Calculated properties

Calculations on an O atom (neighbours Ga at 1.84 Å (which has 4 O), Zn at 2.02 Å (4 O), In at 2.09 Å (6 O)) in amorphous InGaZnO4 with a low mass density of 4.75 g cm⁻³ (defect-free quenched configuration #3) with HSE06 ΔSCF on r2SCAN geometries (remark: not checked against measurements; a learned potential made the glass) yield an oxygen 1s core-level binding energy minus its mean value in the film without defects of -0.19 eV.